First-principles data

| compound | symmetry | theory | transverse speed of sound in a polycrystal [km/s] | elastic Debye temperature [K] |
|---|---|---|---|---|
| tetragonal Pd6MnZr | P4/mmm, No. 123 | DFT (r2SCAN) | 2.510 | 336.2 |